Computed values

crystal  space group  theory  band center of the strongest IR absorption [1/cm]  integrated IR intensity (strongest peak) [km/mol]  sum of IR intensities [km/mol]  highest infrared-active longitudinal optical mode frequency [1/cm]
Sb₃O₄Cl  P2/c  r2SCAN  534  1458  7242  770
Sn₂InBi₃Se₈  C2/m  r2SCAN+rVV10 and r2SCAN  83  2009  6851  198